DFT results

Q: What does HSE06+D3(BJ) give for monoclinic S6 Ti1 Zr1 (Pm, no. 6)?
A: The calculated band-gap energy is 1.44 eV.

Task: estimate the vdW-DF3-opt2 result for Ti2Zn3Ga (Pmm2).
Answer: electronic DOS in a window of about ±0.2 eV centered on the Fermi energy 0.634 states/eV per atom

Task: estimate the MACE-MPA-0 (machine-learned potential) result for LiNbO3-type MgTiO3 (+2% isotropic strain within the (10-10) plane).
Answer: energy relative to the unstrained structure 7.019 meV/atom and average of the two in-plane principal stresses (tension taken as positive) 5.166 GPa

Q: What does GGA-PBEsol give for orthorhombic Bi3 Ga3 In1 P1 (Amm2, no. 38)?
A: The mean atomic volume is 30.0 Å^3/atom.

Q: What does HSE give for cubic Cr1 Rh3 (Pm-3m, no. 221) (remark: doubtful)?
A: The electronic DOS in a window of about ±0.2 eV centered on the Fermi energy is 0.659 states/eV per atom, the spin polarization ratio near the Fermi energy is 14.12 % and the largest atomic spin magnetic moment is 3.290 μB.

Task: estimate the vdW-DF2 result for monoclinic O4 Sr1 (C2/c, no. 15).
Answer: E_f -1.53 eV atom⁻¹

Task: estimate the RPA@r2SCAN result for cubic Ir1 Sn1 V1 (F-43m, no. 216).
Answer: E_f -0.38 eV atom⁻¹

Task: estimate the GGA-PBEsol result for trigonal Cd4 Mg2 S1 Te5 (P3m1, no. 156) (remark: doubtful).
Answer: ⟨ε_∞⟩ 7.442 and static refractive index n(0) averaged over directions 2.728

Task: estimate the r²SCAN result for tetragonal Mg3 O4 Sn1 (P-4m2, no. 115) (remark: without LO-TO splitting).
Answer: highest phonon wavenumber at q = 0 (without LO–TO splitting) 623 cm⁻¹

Q: What does GGA-PBEsol give for BaMg4Ga2Sn (P4/mmm)?
A: The electronic DOS in a window of about ±0.2 eV centered on the Fermi energy is 0.340 states/eV per atom, the Voigt–Reuss–Hill shear modulus is 28.75 GPa, the Young's modulus (Voigt–Reuss–Hill average) is 70.23 GPa, the C11 is 77.19 GPa, the C12 is 23.00 GPa and the C13 is 25.95 GPa.

Task: estimate the r²SCAN result for stannite-type Cu2ZnSiTe4 (-2.4% isotropic strain within the (100) plane).
Answer: unit-cell edge length c 11.62 Å, volumetric mass density 5.838 g cm⁻³, mean nearest-neighbor separation 2.551 Å, d_min(Te–first shell) 2.534 Å, longest Te bond length in the first coordination shell 2.657 Å and relative change in the (100) interplanar spacing 2.643 %
When unstrained Cu2ZnSiTe4 (stannite, I-42m) is measured, the density is 5.77 g/cm³ (300 K, X-ray). When unstrained Cu2ZnSiTe4 (tetragonal, I-42m) is measured, a = 5.98, c = 11.78 Å.

Q: What does HSE give for hexagonal Bi1 Li1 Sr1 (P-6m2, no. 187)?
A: The elastic-constant Debye temperature T_D is 208.0 K.

Q: What does GGA-PBEsol give for CaAg2GaGe (I4mm)?
A: The mean atomic volume is 19.9 Å^3/atom.

Task: estimate the r²SCAN result for hexagonal N3 Nb2 Ti1 (P63/mmc, no. 194).
Answer: ab-plane electron-phonon resistivity at 300 K 50.61 uOhm cm, phonon-limited electrical resistivity ρ_c at 300 K 43.40 uOhm cm, electron-phonon coupling constant λ 0.542 and electron mean free path at 300 K 5.047 nm

Q: What does GGA-PBEsol give for monoclinic Al1 K1 Te2 (C2/c, no. 15)?
A: The lowest q = 0 optical phonon frequency ν_opt (minus sign if imaginary) is 14.04 cm⁻¹, the ⟨ε_∞⟩ is 5.482 and the static refractive index n(0) averaged over directions is 2.341.

Task: estimate the PET-MAD-S 1.6 (machine-learned potential) result for trigonal As1 Ga1 In1 Sb1 (P3m1, no. 156) (-0.75% isotropic strain within the (11-20) plane).
Answer: mean atomic volume 28.4 Å^3/atom

Q: What does r²SCAN give for tetragonal Au1 Ga4 In1 Y1 (P4/mmm, no. 123)?
A: The calculated band-gap energy is 0.00 eV.

Q: What does r²SCAN give for La2Pt2SbAs (C2/m)?
A: The E_f is -1.40 eV atom⁻¹.

Q: What does TPSS give for trigonal F6 K2 Pb1 (P-3m1, no. 164) (remark: doubtful: it includes the strain energy of another functional's geometry)?
A: The E_f is -2.41 eV atom⁻¹.

Q: What does GW (G0W0@r2SCAN) give for orthorhombic P2 Te5 (Fdd2, no. 43)?
A: The calculated E_g^dir is 1.334 eV.

Task: estimate the r²SCAN result for monoclinic Al1 In1 O8 V2 (C2/m, no. 12).
Answer: Voigt–Reuss–Hill shear modulus 58.70 GPa, Young's modulus (Voigt–Reuss–Hill average) 148.4 GPa, highest Γ-point phonon frequency of the simulation cell 984.2 cm⁻¹, alloy formation enthalpy from the Cmcm parent compounds InVO4 and AlVO4 -4.434 meV/atom, ν (Hill average) 0.264 and polycrystalline longitudinal elastic wave velocity v_l 6.569 km/s

Q: What does r²SCAN give for tetragonal Ag1 As1 Cu2 Se4 (I-42m, no. 121)?
A: The E_f is -0.17 eV atom⁻¹.

Q: What does r²SCAN give for orthorhombic Al1 N4 Sc3 (Cmmm, no. 65) (-1.5% equibiaxial strain in (001), other strain components zero)?
A: The mean nearest-neighbor separation is 2.155 Å, the d_min(Sc–first shell) is 2.181 Å and the longest Sc bond length in the first coordination shell is 2.243 Å.

Task: estimate the vdW-DF3-opt1 result for tetragonal Mg2 Se1 Te1 (P4/mmm, no. 123).
Answer: mean atomic volume 23.1 Å^3/atom

Q: What does MACE-MPA-0 (machine-learned potential) give for orthorhombic Nb5 Zn1 (Cmmm, no. 65) (remark: without LO-TO splitting)?
A: The highest phonon wavenumber at q = 0 (without LO–TO splitting) is 216 cm⁻¹.

Task: estimate the HSE result for tetragonal KNbO3 (+2% strain along the [001] axis, no transverse cell relaxation).
Answer: calculated band-gap energy 2.96 eV

Q: What does r²SCAN give for monoclinic Ba2 Ge3 Pd2 Si3 (C2, no. 5)?
A: The polycrystalline longitudinal elastic wave velocity v_l is 4.692 km/s, the transverse acoustic velocity v_T in polycrystalline form is 2.634 km/s and the elastic-constant Debye temperature T_D is 317.3 K.

Task: estimate the GGA-PBEsol result for trigonal C4 Si3 Ta1 (P3m1, no. 156) (remark: doubtful).
Answer: ab-plane electron-phonon resistivity at 300 K 164.2 uOhm cm, phonon-limited electrical resistivity ρ_c at 300 K 953.4 uOhm cm, electron-phonon coupling constant λ 0.917 and electron mean free path at 300 K 1.373 nm

Task: estimate the MACE-MPA-0 (machine-learned potential) result for orthorhombic Mo1 Ta1 W4 (Cmm2, no. 35).
Answer: incompressibility 341 GPa

Task: estimate the GGA-PBEsol result for tetragonal Ge5 S2 Se3 (I4/mmm, no. 139).
Answer: volumetric mass density 5.372 g cm⁻³, mean nearest-neighbor separation 2.682 Å, length of lattice vector a 3.876 Å, unit-cell edge length c 27.33 Å and ⟨d_NN⟩ (Ge site, 6-fold coordination) 2.738 Å

Task: estimate the GGA-PBEsol result for tetragonal C1 Co2 Ru1 Sc1 (P4/mmm, no. 123) (+2% isotropic strain within the (001) plane).
Answer: mean atomic volume 11.9 Å^3/atom

Q: What does SCAN give for tetragonal Cu1 K1 O2 Rb4 Se1 (P4/mmm, no. 123)?
A: The calculated band-gap energy is 1.20 eV.